BaIrAgIn₂ in I4mm, tetragonal, +1% uniaxial strain along [110] by r2SCAN => unit-cell parameter a 4.630 angstrom, cell length c 11.88 angstrom, mass density 8.702 g/cm3, mean nearest-neighbour distance 2.864 angstrom, shortest bond length from Ba to its first coordination sphere 3.490 angstrom, maximum first-shell bond length around barium 3.857 angstrom
ordered In₀.₂₅Ga₀.₇₅Se in P3m1, trigonal by HSE06@PBE => calculated bandgap energy 1.40 eV
PbGe2SiO8 in P2 by PBE => mean atomic volume 10.2 Å³ per atom
Sc3InN4 in R-3m, +1.5% uniaxial strain along [1-100], other dimensions held by PBE => ΔE vs. the undeformed cell 2.937 meV/atom, stress along the uniaxial loading direction (positive for tension) 5.504 GPa
ZnSe by HSE06@PBE => calculated smallest valence-to-conduction band gap at the same k-point 2.369 eV; vs expt.: band gap 2.67 eV (300 K, direct)
YMn₂GeC in Cmcm, orthorhombic, no spin by LDA => D(E) averaged from about 0.4 eV below to about 0.4 eV above E_F 0.959 states/eV per atom
ScYN₂ in P3m1, trigonal by SevenNet-0 (machine-learned potential) => Hill shear modulus 48.55 GPa, Young's modulus (Voigt–Reuss–Hill average) 128.9 GPa, C11 183.9 GPa, C12 134.6 GPa, C13 79.26 GPa, C33 179.2 GPa
HfTaCSi in R3m, rhombohedral by PBEsol => D(E) averaged from about 0.2 eV below to about 0.2 eV above E_F 0.558 states/eV per atom, average Fermi velocity 4.561 10⁵ m/s